DFT results

Cr(110) on top of orthorhombic perovskite-type CaTiO₃(100); r2SCAN+rVV10 (remark: this method failed a lab check: a work of adhesion's change between two substrates); ideal work of separation (W_sep) 2.00 J m⁻²; adhesion energy Wad (capped at twice the metal's surface energy) 2.00 J m⁻²; wetting angle θ 111 degrees
C₄Ga₂Ti₉Zn₃ (P6̄m2, no. 187); DFT-r2SCAN (remark: the magnetic order is undecided); maximum atomic magnetic moment μ_max 0.88 μ_B; spontaneous magnetization 0.06 T; magnitude of the spin polarisation of the Fermi-level density of states 1 %; FM stabilisation energy against the most favourable competing order 0.0 meV per magnetic atom